| Compound | Symmetry | Case | Method | Computed band gap [eV] |
|---|---|---|---|---|
| CsTlSiCl5Br | Imm2, No. 44 | cell parameters taken from CsTlGeCl5Br | r²SCANh | 4.0 |